* YNb3S6 (space group P6322): r2SCAN+rVV10 density 4.65 g/cm3, energy above the lowest-energy combination of other phases -20 meV atom⁻¹, cohesive energy 5.97 eV atom⁻¹
* Al9Ga3ZnSc2Si (space group Pmmm, no. 47): DFT-r2SCAN density 4.04 g/cm3, energy above the lowest-energy combination of other phases 58 meV atom⁻¹, cohesive energy 3.63 eV atom⁻¹, density of states at the Fermi level 0.37 per eV per atom